Calculated properties

bulk diffusion of Hf in fcc Ir was studied in DFT-PBEsol (remark: the same calculation in r2SCAN missed its lab check), where its Em of the Hf–vacancy complex on Ir sites equals 2.78 eV.